According to PBEsol, orthorhombic GaIr (Pnma, #62) has a density of states within about 0.2 eV of the Fermi level of 0.478 states/eV per atom.

At the LDA level, HfW2N (Cmmm) shows a density of states within about 0.2 eV of the Fermi level of 0.685 states/eV per atom and a mean Fermi velocity of 3.718 10⁵ m/s.

According to r2SCAN+D3(BJ)-ATM, tetragonal MgCsH$_{2}$F (P4/mmm, #123) (remark: without LO-TO splitting) has a highest zone-center phonon frequency of 901 cm⁻¹.

According to PBEsol, hexagonal GaAgHf$_{4}$N$_{2}$ (P-6m2, #187) has a volume of 15 Å³ per atom.